r2SCAN predicts that Hf₅Ca₁₂GeO₂₄ (space group P1̄) has a bulk elastic modulus of 137 GPa.
r2SCAN gives Pd₃AsS₅ (space group P2₁2₁2₁) a ρ_calc of 5.52 g/cm³, an E_hull (compound itself excluded from the hull) of 42 meV atom⁻¹, an atomization energy per atom of 3.65 eV per atom and a DOS at the Fermi level of 0.32 per eV per atom.
r²SCAN+rVV10 predicts that LaAs (space group Pm-3m) has a magnetization M of 0.00 μ_B/atom.
r²SCAN, averaged at 300 K, over all directions predicts that AlBiO₃ (space group Pmc2₁) has an average effective mass of holes of 0.65 m0.
r²SCAN+rVV10 gives MoErO₄Cl (space group C2/m) (remark: 4f moments left out) a magnetization M of 0.00 μ_B/atom.
r2SCAN gives Ti5Al3Bi (space group I4/mmm) an elastic shear modulus of 44 GPa and an elastic modulus (E) of 115 GPa.
r2SCAN gives Tb3Ni7B2 (space group P63/mmc) a ρ_calc of 9.62 g/cm³, an E_hull (compound itself excluded from the hull) of -16 meV atom⁻¹ and a DOS at the Fermi level of 0.46 per eV per atom.
r²SCAN+rVV10 predicts that TlCu3S2 (space group C2/m) has a ρ_calc of 7.25 g/cm³, an E_hull (compound itself excluded from the hull) of 8 meV atom⁻¹ and an atomization energy per atom of 3.77 eV per atom.